Simulation summary

beta-SiC, substitutional Ru impurity at the Si site (Ru_Si), in the growth that favours it most by r2SCAN with HSE06 band edges → E_f(q = +2, E_F = E_VBM) 2.78 eV, E_f(q = +1, E_F = E_VBM) 3.15 eV, E_f(q = 0, E_F = E_VBM) 4.19 eV, E_f(q = -1, E_F = E_VBM) 6.96 eV
BaPtCl6 in #15, substitutional Na impurity at the Ba site (Na_Ba), in equilibrium with the phases into which the crystal would decompose by r2SCAN+rVV10 with HSE06 band edges (remark: further charges may be stable) → E_f(q = 0, E_F = E_VBM) 1.61 eV, E_f(q = -1, E_F = E_VBM) 2.67 eV